Simulation summary

Task: estimate the r²SCAN result for interstitial calcium in CaSi₂ (space group R3̄m) (remark: not checked against measurements; a lower path may exist).
Answer: migration volume along c 27.9 Å³, harmonic TST attempt frequency (Vineyard) for hops along c 40 THz and magnitude of the imaginary frequency at the saddle point along c 0.8 THz

Q: What does r²SCAN give for Si on Ti's site paired with one Ti vacancy in Ti5Si3 (space group P63/mcm) (remark: not checked against measurements; a lower path may exist; uses lower magnetic states in which it wasn't relaxed)?
A: The migration volume along c is -1.1 Å³, the harmonic TST attempt frequency (Vineyard) for hops along c is 59 THz and the magnitude of the imaginary frequency at the saddle point along c is 3.2 THz.